AlGaPSb (space group Pmm2), +3% biaxial strain in the (010) plane, other dimensions held
functional: MS0
computed E_g (direct): 0.425 eV

Mg3GeO (space group Imma)
functional: LDA
formation energy: -1.09 eV/atom

Cd2Mg2TeS3 (space group Pm)
functional: r2SCAN
low-frequency dielectric constant: 7.6

In3BN4 (space group P-43m)
functional: PET-OMat-S (machine-learned potential)
bulk modulus B: 152 GPa